## orthorhombic NbRuB<sub>2</sub> (space group Pmc2<sub>1</sub>)
PBEsol results
volume per atom: 10.4 A^3/atom

## hexagonal Ta<sub>2</sub>VWSe<sub>6</sub> (space group P6<sub>3</sub>22)
r2SCAN results
remark: the magnetic order is undecided
magnetic moment per atom: 0.00 Bohr magnetons per atom

## orthorhombic Li<sub>2</sub>Rh<sub>3</sub>Si<sub>5</sub> (space group Ibam)
r2SCAN results
shear modulus G: 58 GPa
Young's modulus of elasticity: 152 GPa

## sulvanite-type Cu<sub>3</sub>TaTe<sub>4</sub>, temperature: 300, bands: hse06, carriers: electrons, doping: 19
strained cells' levels (r²SCAN, without spin-orbit coupling) results
deformation potential Ξ of the conduction band: 2.1 eV